DFT results

Compound & Space group & System & Theory & Remark & Result \\
\hline
Co-Ag-Cu compound Co$_{2}$AgCu & I4/mmm & (100) face, d$_{slab}$ = 5.3 Å & HISS & doubtful & density of states within about 0.2 eV of the Fermi level 0.246 states/eV per atom; spin polarisation near the Fermi level 8.75 % \\
Zr-Pt-Pd-Zn compound Zr$_{3}$Pt$_{2}$PdZn$_{3}$ & P$\bar{6}$2m & - & HSE & - & density of states within about 0.2 eV of the Fermi level 0.518 states/eV per atom \\
Co-Ga-Al compound CoGa$_{2}$Al$_{6}$ & Immm & (001) face, d$_{slab}$ = 6.2 Å & HSE & - & density of states within about 0.2 eV of the Fermi level 0.252 states/eV per atom \\
CrP & I41md & - & DFT-LDA & - & density of states within about 0.2 eV of the Fermi level 0.970 states/eV per atom; mean Fermi velocity 2.279 10⁵ m/s \\
Ni$_{8}$ZnSi$_{2}$ (nickel zinc silicide) & Immm & (010) face, d$_{slab}$ = 9.3 Å & r²SCAN+rVV10 & - & density of states within about 0.2 eV of the Fermi level 0.910 states/eV per atom \\
Zr$_{4}$NbN$_{4}$ (zirconium niobium nitride) & I4/m & (100) face, d$_{slab}$ = 10.6 Å & vdW-DF3-opt1 & - & density of states within about 0.2 eV of the Fermi level 0.470 states/eV per atom \\
Ag$_{2}$RhBr$_{6}$ (silver rhodium bromide) & P$\bar{3}$1m & - & mBEEF & - & density of states within about 0.2 eV of the Fermi level 0.995 states/eV per atom \\
Ta-Nb compound TaNb$_{8}$ & I4/mmm & (100) face, d$_{slab}$ = 9.8 Å & DFT-LDA & - & density of states within about 0.2 eV of the Fermi level 0.983 states/eV per atom \\
Zr-Cu-Ga compound ZrCuGa & F$\bar{4}$3m & (110) face, d$_{slab}$ = 12.5 Å & r²SCAN & - & density of states within about 0.2 eV of the Fermi level 0.402 states/eV per atom \\
Au-Cu compound Au$_{5}$Cu$_{2}$ & C2/c & (110) face, d$_{slab}$ = 8.9 Å & r²SCAN & doubtful & density of states within about 0.2 eV of the Fermi level 0.253 states/eV per atom \\
Pd4Au2Cu5 & C2/m & (100) surface, 12.8 Å film & optB88-vdW & doubtful & density of states within about 0.2 eV of the Fermi level 0.359 states/eV per atom \\
Ru$_{2}$SrGeAs & I4mm & (100) face, d$_{slab}$ = 8.5 Å & r²SCAN & - & density of states within about 0.2 eV of the Fermi level 0.705 states/eV per atom \\
In-Sn compound In$_{8}$Sn & I4/mmm & (001) face, d$_{slab}$ = 10.0 Å & r²SCAN & doubtful & density of states within about 0.2 eV of the Fermi level 0.399 states/eV per atom \\
PbCdSnTe$_{3}$ (lead cadmium tin telluride) & Imm2 & - & r²SCAN+SOC & - & density of states within about 0.2 eV of the Fermi level 0.107 states/eV per atom \\
Ta-Mo compound Ta$_{4}$Mo & I4/m & (100) face, d$_{slab}$ = 10.9 Å & r²SCAN & - & density of states within about 0.2 eV of the Fermi level 0.969 states/eV per atom \\
Sr-Sc-Pd-Al compound SrScPd$_{2}$Al & I$\bar{4}$m2 & (100) face, d$_{slab}$ = 4.3 Å & r²SCAN+D3(BJ)-ATM & - & density of states within about 0.2 eV of the Fermi level 0.840 states/eV per atom \\
Ti3Ru & Immm & (010) surface, 6.7 Å film & HSE & - & density of states within about 0.2 eV of the Fermi level 0.832 states/eV per atom \\
Mg4PtSi2 & R-3m & (11-20) surface, 8.8 Å film & HSE & - & density of states within about 0.2 eV of the Fermi level 0.370 states/eV per atom \\
Pd-Au-In compound PdAu$_{2}$In$_{6}$ & Immm & (001) face, d$_{slab}$ = 20.6 Å & SG4 & - & density of states within about 0.2 eV of the Fermi level 0.423 states/eV per atom \\
VTiSi$_{4}$ (vanadium titanium silicide) & F222 & - & HSE & - & density of states within about 0.2 eV of the Fermi level 0.226 states/eV per atom \\
NiSi (nickel silicide) & Pmmn & (100) face, d$_{slab}$ = 7.4 Å & DFT-LDA & - & density of states within about 0.2 eV of the Fermi level 0.484 states/eV per atom \\
Nb$_{4}$SiBi$_{2}$ & I4/mcm & (100) face, d$_{slab}$ = 10.5 Å & GGA-PBEsol & - & density of states within about 0.2 eV of the Fermi level 0.768 states/eV per atom \\
Co-Pt-Ni compound Co$_{2}$PtNi$_{4}$ & Imm2 & - & AM05 & - & density of states within about 0.2 eV of the Fermi level 1.179 states/eV per atom; spin polarisation near the Fermi level -70.32 %; largest spin moment on one atom 1.734 μB \\
rutile RuO$_{2}$ & - & (100) face, d$_{slab}$ = 4.5 Å & r²SCAN & - & density of states within about 0.2 eV of the Fermi level 0.844 states/eV per atom \\
Rh-Co-Pt compound RhCo$_{3}$Pt & R3m & (11$\bar{2}$0) face, d$_{slab}$ = 7.8 Å & GGA-PBEsol & - & density of states within about 0.2 eV of the Fermi level 1.270 states/eV per atom; spin polarisation near the Fermi level -32.41 %; largest spin moment on one atom 1.979 μB \\
TiNiGe$_{2}$ (titanium nickel germanide) & P4/nmm & (100) face, d$_{slab}$ = 3.7 Å & HSE03 & - & density of states within about 0.2 eV of the Fermi level 0.757 states/eV per atom \\
AuPd2InSn2 & P-3m1 & (11-20) surface, 6.8 Å film & r²SCAN+SOC & - & density of states within about 0.2 eV of the Fermi level 0.369 states/eV per atom \\
V-W-Cr compound VWCr$_{2}$ & Fm$\bar{3}$m & (110) face, d$_{slab}$ = 4.2 Å & r²SCAN & - & density of states within about 0.2 eV of the Fermi level 1.532 states/eV per atom \\
Ti-Ta-W-Al compound TiTaWAl & P4mm & - & r²SCAN+SOC & - & density of states within about 0.2 eV of the Fermi level 0.511 states/eV per atom; mean Fermi velocity 3.198 10⁵ m/s \\
CuZnTe$_{2}$ (copper zinc telluride) & P3m1 & (11$\bar{2}$0) face, d$_{slab}$ = 8.3 Å & GGA-PBEsol & - & density of states within about 0.2 eV of the Fermi level 0.466 states/eV per atom \\
SiTe & P$\bar{3}$m1 & atomically thin sheet, 4L & r²SCAN & - & density of states within about 0.2 eV of the Fermi level 0.100 states/eV per atom \\
Ta-Ru compound TaRu$_{3}$ & - & slab model of the (0001) surface, roughly 9 Å in thickness, outermost Ru sites occupied by Co & v2-sregTM & - & density of states within about 0.2 eV of the Fermi level 1.046 states/eV per atom; spin polarisation near the Fermi level -13.45 %; largest spin moment on one atom 1.452 μB \\